Computed values

## LaSeS (space group Pnma)
r²SCAN results
modulus of rigidity (G): 41 GPa
modulus of elasticity: 103 GPa

## BaMo2O6 (space group Fm-3m)
r²SCAN+rVV10 results
modulus of rigidity (G): 125 GPa
modulus of elasticity: 315 GPa

## tetragonal Be2GaLiSe4 (space group I-42m, no. 121)
r²SCAN+rVV10 results
modulus of rigidity (G): 34 GPa
modulus of elasticity: 87 GPa

## rhombohedral AlBr6Sc (space group R3, no. 146)
r²SCAN+rVV10 results
modulus of rigidity (G): 11 GPa
modulus of elasticity: 27 GPa

## trigonal Cu2GdO4Y (space group P-3m1, no. 164)
r²SCAN results
modulus of rigidity (G): 34 GPa
modulus of elasticity: 94 GPa

## orthorhombic CoNiPt (space group Ama2, no. 40)
r²SCAN results
modulus of rigidity (G): 58 GPa
modulus of elasticity: 161 GPa

## rhombohedral CdS2Sb2Se2 (space group R-3m, no. 166)
r²SCAN+D4 results
modulus of rigidity (G): 20 GPa
modulus of elasticity: 52 GPa

## GeSb2Te (space group P63mc)
r²SCAN+rVV10 results
modulus of rigidity (G): 20 GPa
modulus of elasticity: 49 GPa

## SrIr2Sb2 (space group P4/nmm)
r²SCAN results
modulus of rigidity (G): 23 GPa
modulus of elasticity: 66 GPa

## rhombohedral Ca2InRh3 (space group R-3m, no. 166)
r²SCAN results
modulus of rigidity (G): 43 GPa
modulus of elasticity: 115 GPa

## rhombohedral CeN2Ti (space group R-3m, no. 166)
r²SCAN results
modulus of rigidity (G): 125 GPa
modulus of elasticity: 313 GPa

## rhombohedral C2Mg5N10Sn3 (space group R-3m, no. 166)
PBEsol results
modulus of rigidity (G): 40 GPa
modulus of elasticity: 109 GPa

## KUS3 (space group Pnma)
r²SCAN results
modulus of rigidity (G): 23 GPa
modulus of elasticity: 60 GPa

## SrNd3Te4 (space group P63mc)
r²SCAN results
modulus of rigidity (G): 27 GPa
modulus of elasticity: 69 GPa

## tetragonal DyNi3OP3Th (space group P4/nmm, no. 129)
r²SCAN results
modulus of rigidity (G): 88 GPa
modulus of elasticity: 225 GPa

## hexagonal GeSb2Te4 (space group R-3m)
r²SCAN results
modulus of rigidity (G): 18 GPa
modulus of elasticity: 43 GPa

## triclinic BGeK3S5 (space group P-1, no. 2)
r²SCAN results
modulus of rigidity (G): 4 GPa
modulus of elasticity: 11 GPa

## RbK2Bi3S6 (space group P-3m1)
r²SCAN+rVV10 results
modulus of rigidity (G): 26 GPa
modulus of elasticity: 66 GPa

## hexagonal B6Sc2Zn (space group P6/mmm, no. 191)
r²SCAN results
modulus of rigidity (G): 159 GPa
modulus of elasticity: 373 GPa

## TiBeC (space group P63/mmc)
r²SCAN results
modulus of rigidity (G): 223 GPa
modulus of elasticity: 505 GPa

## pyrochlore Ca2O7Ru2
r²SCAN results
modulus of rigidity (G): 95 GPa
modulus of elasticity: 240 GPa

## SrAlH5 (space group P212121)
r²SCAN+rVV10 results
modulus of rigidity (G): 33 GPa
modulus of elasticity: 79 GPa

## tetragonal Al4S8Si (space group I-4m2, no. 119)
r²SCAN results
modulus of rigidity (G): 25.4 GPa
modulus of elasticity: 63.4 GPa

## orthorhombic Fe2GeS4 (space group Pnma, no. 62)
r²SCAN results
modulus of rigidity (G): 30 GPa
modulus of elasticity: 78 GPa